Calculated properties

Compound	Symmetry	Case	Method	Remark	Result
TiW$_{3}$	No. 71	-	PBEsol	without LO-TO splitting	highest-frequency Γ mode without LO–TO splitting 302 cm^-1
orthorhombic lanthanum yttrium oxide	No. 62	pressure: 3 GPa	r2SCAN+D3(BJ)-ATM	-	minimum optical phonon frequency ω$_{min}$ at the Γ point (imaginary modes negative) 72.06 cm^-1; average electronic part of the relative permittivity 4.268; orientationally averaged refractive index in the long-wavelength limit 2.066